Computed values

According to PBE, CsK2As (P4/mmm, #123) has a volume of 77.2 Å³ per atom.

According to r2SCAN, NaAg2AlF6 (Fm-3m, #225) has an E_f of -2.63 eV atom⁻¹.

According to HSE06, CsAu2As (Pnma, #62) has a theoretical energy band gap of 2.12 eV.

According to r2SCAN, SiB3O6 (P-6) has a net magnetic moment μ of 0.00 μB per atom.

According to r2SCAN, NbV2Ru (Fm-3m) has a volume of 14.2 Å³ per atom.

When La2Zr2O7 (Fd-3m) is measured, the density is 6.0941 g/cm³ (pyrochlore, ceramic, theoretical density from XRD cell, X-ray lattice parameter). At the r2SCAN level, La2Zr2O7 pyrochlore shows a calculated density of 6.01 g/cc, an energy above the convex hull of competing phases of -57 meV atom⁻¹ and a cohesive energy (E_coh) of 7.36 eV atom⁻¹.

At the optB86b-vdW level, NaSnP (P63mc, #186) shows an E_f of -0.31 eV atom⁻¹.

Experimentally, PbS (rock-salt, Fm-3m) has a formation enthalpy of -98 kJ/mol. According to r2SCAN, PbS (P21/m) has an E_f of -0.58 eV atom⁻¹.

According to r2SCAN, Gd2OsGe (Amm2) has a shear modulus of 32 GPa and a Young's modulus of 86 GPa.

According to r2SCAN+U, KGe2V3O9 (Cmcm, #63) has a relative volume change on filling with lithium of -2.0 %, an average Li intercalation voltage of 0.74 V, an average binding energy Eb of Li in the voids of the host lattice of 0.74 eV atom⁻¹, an inserted Li per f.u. of 1 and an energy above the convex hull of competing phases when fully loaded with lithium of 84 meV atom⁻¹.

According to HSEsol, AlSi3As (Cc, #9) has a volume of 21.3 Å³ per atom.

At the r2SCAN level, NaTcO(PO4) (Pna21) shows a calculated density of 3.92 g/cc and a cohesive energy (E_coh) of 5.17 eV atom⁻¹.

At the AFQMC on cohesion (against r2SCAN) level, LiCaN (Pnma, #62) shows a change in cohesive energy on going from DFT to auxiliary-field QMC of -0.10 eV atom⁻¹.

At the r2SCAN level, GdRh2Zn (Fm-3m) shows a shear modulus of 42 GPa.

Experimentally, TiB2 (P6/mmm) has a cohesive energy of 435 kcal/mol (298 K). Experimentally, TiB2 (hexagonal, hP3, P6/mmm) has a density of 4.5 g/cm³. At the r2SCAN level, TiB2 (I41/amd, #141) shows a calculated density of 4.55 g/cc, an energy above the convex hull of competing phases of 22 meV atom⁻¹, a cohesive energy (E_coh) of 6.78 eV atom⁻¹ and a DOS at EF of 0.05 per eV per atom.

At the r2SCAN level, EuSiH2 (Pnma, #62) shows a volume of 13.8 Å³ per atom.